Computed values

Within r2SCAN+rVV10, a thallium chloride (100) (Pm-3m)/SmSF(001) (P4/nmm) stack is found to have a work per unit area to separate the interface into two free surfaces of 0.28 J/m², a minimum distance across the interface d_min of 3.50 Å and an interface dipole (ID) of -0.76 eV.
the sodium tetrafluoroaluminate (010) (Cmcm)/zinc oxide (11-20) (P63mc) interface was studied in r2SCAN+rVV10 with HSE06 band edges, where its VBO (film − the substrate) equals -3.54 eV and its CBO (film − the substrate) equals 3.23 eV.
Within r2SCAN+rVV10, the osmium(0001)–zircon-structured yttrium phosphate (100) interface (remark: this method failed a lab check: a work of adhesion's change between two substrates) is found to have a reversible work per unit area to separate the interface into two free surfaces of 0.87 J/m², a work of adhesion (lesser of the work of separation and twice the metal surface energy) of 0.87 J/m² and a wetting angle of 140 deg.
YIn on ZnS(110) was studied in r2SCAN with HSE06 band edges (remark: this method failed its lab check), where its electron barrier height equals 0.88 eV and its hole barrier height equals 2.48 eV.